DFT results

- OH-terminated amorphous HfO2 (6.7 OH nm⁻²), reaction O-H* + Hf(NMe2)4 → O-Hf(NMe2)3* + HNMe2 (Hf(NMe2)4 = tetrakis(dimethylamido)hafnium) at a full inhibitor layer of HCOOH (bound by HCOOH + OH* → CHO2* + H2O; 6.7 per nm²), less one molecule per cell,, 1.19 nm² periodic slab model: optB88-vdW//r²SCAN+rVV10 (remark: not checked against measurements; a lower path may exist; an unconfirmed saddle; one patch of a glass that a learned potential made; other bonds change too; the inhibitors move aside, over an unknown barrier) ΔETS (vs. separated reactants) -1.12 eV, activation barrier relative to the adsorbed state 0.29 eV